Calculations on Ag3 F7 Ge1 (Cm) with r2SCAN yield a largest longitudinal e of 0.61 C/m², a largest thickness coupling k2 of 6.9 % and a largest clamped film e31f of 1.40 C/m². Calculations on Bi1 O6 Ru1 Ti1 (P312) with r2SCAN and HSE06 yield a largest longitudinal e of 0.74 C/m², a largest longitudinal d of 6.7 pC/N, a largest shear d of 15.5 pC/N, a size of hydrostatic d of 0.0 pC/N, a largest longitudinal g of 14.3 mV m/N and a largest thickness coupling k2 of 0.4 %. With r2SCAN, we obtain for Ag1 Cd2 Ga1 S4 (Pmn2_1) a largest longitudinal e of 0.38 C/m², a largest longitudinal d of 7.4 pC/N, a largest shear d of 12.1 pC/N, a size of hydrostatic d of 1.0 pC/N, a largest longitudinal g of 85.7 mV m/N and a largest thickness coupling k2 of 1.7 %. With r2SCAN+rVV10 and r2SCAN, we obtain for Ag3NbSe2S2 (Cmm2) a largest longitudinal e of 0.06 C/m², a largest longitudinal d of 4.5 pC/N, a largest shear d of 8.5 pC/N, a size of hydrostatic d of 0.1 pC/N, a largest longitudinal g of 90.4 mV m/N and a largest thickness coupling k2 of 0.2 %. Calculations on Ag2 Ge1 S4 Sn1 (Pmn2_1) with r2SCAN yield a largest longitudinal e of 0.44 C/m², a size of hydrostatic d of 2.4 pC/N, a largest thickness coupling k2 of 2.6 %, a largest clamped film e31f of 0.47 C/m² and a largest harvesting figure of 2.5 GPa. Calculations on Ba1 C1 O3 (R3m) with r2SCAN yield a largest longitudinal e of 0.60 C/m², a largest longitudinal d of 23.7 pC/N, a largest shear d of 21.6 pC/N, a size of hydrostatic d of 16.7 pC/N, a largest longitudinal g of 336 mV m/N and a largest thickness coupling k2 of 14.8 %. With r2SCAN+rVV10 and r2SCAN, we obtain for Bi1 In1 S5 Sr2 (Cmc2_1) a largest longitudinal e of 0.53 C/m², a largest longitudinal d of 6.0 pC/N, a largest shear d of 15.6 pC/N, a size of hydrostatic d of 3.9 pC/N, a largest longitudinal g of 30.3 mV m/N and a largest thickness coupling k2 of 1.0 %. With r2SCAN, we obtain for O8 Sc1 V2 Y1 (I-4m2) a largest longitudinal e of 0.17 C/m², a largest longitudinal d of 0.9 pC/N, a largest shear d of 4.5 pC/N, a size of hydrostatic d of 0.0 pC/N, a largest longitudinal g of 6.7 mV m/N and a largest thickness coupling k2 of 0.1 %. Calculations on SrPbSiO4 (P212121) with r2SCAN yield a largest longitudinal e of 0.22 C/m², a largest longitudinal d of 2.6 pC/N, a largest shear d of 7.9 pC/N, a size of hydrostatic d of 0.0 pC/N, a largest longitudinal g of 17.2 mV m/N and a largest thickness coupling k2 of 0.2 %. With r2SCAN+rVV10 and r2SCAN, we obtain for BaAg2SiSe2S2 (C2) a largest longitudinal e of 0.21 C/m², a largest longitudinal d of 4.7 pC/N, a largest shear d of 12.0 pC/N, a size of hydrostatic d of 2.1 pC/N, a largest longitudinal g of 44.8 mV m/N and a largest thickness coupling k2 of 0.5 %. Calculations on gamma-FeO(OH) (Cmc2_1) with r2SCAN+U+rVV10 and HSE06 yield a largest longitudinal e of 1.00 C/m², a largest longitudinal d of 6.5 pC/N, a largest shear d of 10.7 pC/N, a size of hydrostatic d of 6.6 pC/N, a largest longitudinal g of 61.2 mV m/N and a largest thickness coupling k2 of 5.3 %. With r2SCAN+rVV10 and r2SCAN, we obtain for Al2GeTe (I-42d) a largest longitudinal e of 0.21 C/m², a largest longitudinal d of 2.6 pC/N, a largest shear d of 4.5 pC/N, a size of hydrostatic d of 0.0 pC/N, a largest longitudinal g of 23.3 mV m/N and a largest thickness coupling k2 of 0.4 %. Calculations on CaFeSn(PO4)3 (R3c) with r2SCAN+U and HSE06 yield a largest longitudinal e of 0.28 C/m², a largest longitudinal d of 1.0 pC/N, a largest shear d of 1.2 pC/N, a size of hydrostatic d of 1.9 pC/N, a largest longitudinal g of 14.4 mV m/N and a largest thickness coupling k2 of 0.6 %. With r2SCAN, we obtain for Be2 S3 Zn1 (Fdd2) a largest longitudinal e of 0.11 C/m², a largest longitudinal d of 0.8 pC/N, a largest shear d of 1.3 pC/N, a size of hydrostatic d of 0.0 pC/N, a largest longitudinal g of 11.0 mV m/N and a largest thickness coupling k2 of 0.1 %. Calculations on BaAsO3 (P1) with r2SCAN yield a largest longitudinal e of 0.94 C/m², a largest thickness coupling k2 of 14.8 %, a largest shear thickness coupling k2 of 12.1 % and a largest clamped film e31f of 0.78 C/m². Calculations on C12H24Br2CaN6O7 (C2) with r2SCAN+rVV10 and r2SCAN yield a largest longitudinal e of 0.15 C/m², a largest clamped film e31f of 0.23 C/m² and a largest harvesting figure of 1.1 GPa. Calculations on Bi1 O2 S1 Y1 (P3m1) with r2SCAN yield a largest longitudinal e of 1.27 C/m², a largest longitudinal d of 9.2 pC/N, a largest shear d of 16.6 pC/N, a size of hydrostatic d of 5.2 pC/N, a largest longitudinal g of 35.1 mV m/N and a largest thickness coupling k2 of 3.3 %. Calculations on CaMgIn4S8 (R3m) with r2SCAN yield a largest longitudinal e of 0.49 C/m², a largest longitudinal d of 9.3 pC/N, a largest shear d of 14.7 pC/N, a size of hydrostatic d of 0.7 pC/N, a largest longitudinal g of 79.1 mV m/N and a largest thickness coupling k2 of 2.2 %. With r2SCAN, we obtain for F3 Ge3 O4 P1 (P1) a largest longitudinal e of 0.67 C/m², a largest longitudinal g of 401 mV m/N, a largest thickness coupling k2 of 14.9 %, a largest shear thickness coupling k2 of 22.5 %, a largest clamped film e31f of 0.60 C/m² and a largest harvesting figure of 3.6 GPa. Calculations on Bi1 Rh1 Te1 (P2_13) with r2SCAN yield a largest longitudinal e of 0.31 C/m², a largest longitudinal d of 3.1 pC/N, a largest shear d of 5.3 pC/N, a size of hydrostatic d of 0.0 pC/N, a largest longitudinal g of 8.3 mV m/N and a largest thickness coupling k2 of 0.2 %. With r2SCAN and HSE06, we obtain for Ag1 Cr4 In1 Se8 (F-43m) a largest longitudinal e of 0.02 C/m², a largest longitudinal d of 0.3 pC/N, a largest shear d of 0.5 pC/N, a size of hydrostatic d of 0.0 pC/N, a largest longitudinal g of 2.9 mV m/N and a largest thickness coupling k2 of 0.0 %. Calculations on Ge1 Te4 Zn2 (I-42m) with r2SCAN+rVV10 and r2SCAN yield a largest longitudinal e of 0.06 C/m², a largest longitudinal d of 1.1 pC/N, a largest shear d of 2.3 pC/N, a size of hydrostatic d of 0.0 pC/N, a largest longitudinal g of 10.3 mV m/N and a largest thickness coupling k2 of 0.0 %. Calculations on V6O7F5 (P1) with r2SCAN+U and HSE06 yield a largest longitudinal e of 0.65 C/m², a largest longitudinal d of 3.1 pC/N, a largest shear d of 4.3 pC/N, a size of hydrostatic d of 1.2 pC/N, a largest longitudinal g of 17.0 mV m/N and a largest thickness coupling k2 of 0.7 %. With PBEsol+U, we obtain for Cu1 Fe5 O8 (F-43m) a largest longitudinal e of 0.16 C/m², a largest longitudinal d of 1.1 pC/N, a largest shear d of 2.0 pC/N, a size of hydrostatic d of 0.0 pC/N, a largest longitudinal g of 6.9 mV m/N and a largest thickness coupling k2 of 0.1 %. Calculations on Mg1 S2 Zn1 (Pmn2_1) with r2SCAN yield a largest longitudinal e of 0.43 C/m², a largest longitudinal d of 6.2 pC/N, a largest shear d of 9.1 pC/N, a size of hydrostatic d of 0.2 pC/N, a largest longitudinal g of 85.7 mV m/N and a largest thickness coupling k2 of 2.3 %. With r2SCAN, we obtain for As1 Cd1 P1 (I2_12_12_1) a largest longitudinal e of 0.16 C/m², a largest longitudinal d of 2.5 pC/N, a largest shear d of 13.7 pC/N, a size of hydrostatic d of 0.0 pC/N, a largest longitudinal g of 17.8 mV m/N and a largest thickness coupling k2 of 0.2 %. With r2SCAN+rVV10 and r2SCAN, we obtain for CaLaPTe (R3m) a largest longitudinal e of 0.22 C/m², a largest longitudinal d of 2.5 pC/N, a largest shear d of 4.3 pC/N, a size of hydrostatic d of 0.1 pC/N, a largest longitudinal g of 19.2 mV m/N and a largest thickness coupling k2 of 0.2 %. With r2SCAN, we obtain for Ba2 Cu2 O5 (Pna2_1) a largest longitudinal e of 0.26 C/m², a largest longitudinal d of 1.5 pC/N, a largest shear d of 4.1 pC/N, a size of hydrostatic d of 4.3 pC/N, a largest longitudinal g of 17.4 mV m/N and a largest thickness coupling k2 of 0.6 %. With r2SCAN+rVV10 and r2SCAN, we obtain for Hg2 Mg1 S3 (Cmc2_1) a largest longitudinal e of 0.60 C/m², a largest longitudinal d of 13.8 pC/N, a largest shear d of 27.7 pC/N, a size of hydrostatic d of 1.8 pC/N, a largest longitudinal g of 98.3 mV m/N and a largest thickness coupling k2 of 2.9 %. Calculations on Cu2HgSiSe4 (Pmn21) with r2SCAN yield a largest longitudinal e of 0.24 C/m², a largest longitudinal d of 3.5 pC/N, a largest shear d of 9.4 pC/N, a size of hydrostatic d of 0.7 pC/N, a largest longitudinal g of 23.8 mV m/N and a largest thickness coupling k2 of 0.4 %. With r2SCAN, we obtain for Cu3 Se1 Te3 V1 (R3m) a largest longitudinal e of 0.21 C/m², a largest longitudinal d of 4.6 pC/N, a largest shear d of 7.0 pC/N, a size of hydrostatic d of 1.4 pC/N, a largest longitudinal g of 52.0 mV m/N and a largest thickness coupling k2 of 0.8 %. Calculations on Al3 Cu1 Se5 (P1) with r2SCAN yield a largest longitudinal e of 0.16 C/m², a largest longitudinal d of 2.1 pC/N, a largest shear d of 3.0 pC/N, a size of hydrostatic d of 1.0 pC/N, a largest longitudinal g of 27.4 mV m/N and a largest thickness coupling k2 of 0.4 %.